DFT-r2SCAN run on Cu (space group Fm-3m), interstitial O paired with Ge substituting for Cu, 3.23 Å pair in a 108-site cell, 3 host atoms common to both first shells, O–Cu coordination number 6 (remark: not checked against measurements; may not be converged with the k-mesh) finished: E_bind (> 0 attractive, < 0 repulsive) = -0.012 eV
DFT-r2SCAN run on Ru (space group P6_3/mmc), interstitial B paired with Cu substituting for Ru, 1.94 Å pair in a 96-site cell, 2 host atoms common to both first shells, B–Ru coordination number 5 (remark: not checked against measurements) finished: E_bind (> 0 attractive, < 0 repulsive) = 0.237 eV
DFT-r2SCAN run on Mo (space group Im-3m), Ti-S pair (Ti on Mo's site and S on Mo's site), 108-site supercell, 2.47 Å apart, on lattice sites 2.73 Å apart, sharing no host neighbours (remark: this method missed its lab check on indium's pairs in Cu and Ag) finished: E_bind (> 0 attractive, < 0 repulsive) = -0.022 eV